Calculated properties

VP2O7 [P212121]; r2SCAN meta-GGA; largest site-resolved magnetic moment: 0.79 Bohr magnetons; net magnetization: 0.09 T; FM stabilisation energy against the most favourable competing order: 4 meV per magnetic atom
NbSi2P4 [P63/mmc]; r2SCAN meta-GGA; largest site-resolved magnetic moment: 0.34 Bohr magnetons; net magnetization: 0.05 T; Fermi-level spin polarization magnitude: 20 %; FM stabilisation energy against the most favourable competing order: 12.5 meV per magnetic atom
CrMn7Si2B3 [Pmmn]; r2SCAN meta-GGA; largest site-resolved magnetic moment: 3.14 Bohr magnetons; net magnetization: 0.92 T; Fermi-level spin polarization magnitude: 44 %
GdBi18Sb5Se36 [Pm]; r2SCAN+rVV10 (remark: the magnetic order is undecided); largest site-resolved magnetic moment: 6.99 Bohr magnetons